PtNi₃Si₄ (space group Pm)
functional: SCAN
electronic DOS in a window of about ±0.2 eV centered on the Fermi energy: 0.270 states/eV per atom

HfTi₂VO₈ (space group Pmmm), uniaxially strained by -2% along [001]
functional: DFT (PBE)
remark: doubtful: the average over energy may be far from the value at the Fermi level itself, and can even change the other way
electronic DOS in a window of about ±0.4 eV centered on the Fermi energy: 0.235 states/eV per atom

SiPCl (space group P1), uniaxially strained by +0.8% along [001]
functional: PBEsol+D3(BJ)
direction-averaged hole mass mh (harmonic mean): 0.369 mₑ

Al2MoO6 (space group P-31m)
functional: vdW-DF-C09
ΔHf: -2.72 eV/atom

NbAlC₂ (space group P3m1)
functional: PET-OMat-S (machine-learned potential)
remark: doubtful
bulk modulus B0: 195 GPa

Lu₂Ge₂O₅ (space group P3̄m1)
functional: DFT (PBEsol)
electron band mass: 0.34 mₑ

Li₆In₅Al (space group P3m1)
functional: DFT (PBE)
lattice parameter a: 4.815 Å
c lattice constant: 11.72 Å
density: 4.538 g cm⁻³
average nearest-neighbour interatomic distance: 2.882 Å

rutile-type rhodium dioxide
functional: WC
electronic DOS in a window of about ±0.2 eV centered on the Fermi energy: 0.596 states/eV per atom